First-principles data

bare, unpassivated amorphous InGaZnO4, B atom (bonded to 3 Cl, and to O of the surface) of intact adsorbed BCl3, coverage 0.86 per nm² | r2SCAN ΔSCF on r2SCAN+rVV10 geometries (remark: its lab check passed, but had no case like this; one small patch, and a learned potential made the glass; partly dissociated, with a bond stretched by over 18%; at best metastable, as a reacted form is lower) | core-level B 1s binding energy (from the vacuum level of the adsorbate-free surface, calibrated to one measured line): 198.96 eV
amorphous mixed oxide of indium, gallium and zinc in the atomic proportions 2:1:1, O atom (bonded to 2 In and 1 Ga; 2.95 Å from the defect) at an O vacancy (charge 0; the missing O was bonded to 2 Ga and 1 Zn; nearest metals Ga at 1.4 Å, Ga at 1.5 Å, Zn at 2.1 Å, Ga at 2.8 Å and Ga at 3.7 Å) | DFT (r2SCAN) (remark: not checked against measurements; a learned potential made the glass; with the core hole its sign may differ) | initial-state O 1s binding-energy shift (relative to its element's mean in the defect-free film): -0.35 eV | initial-state O 1s binding-energy shift (relative to the same atom without the defect): -0.15 eV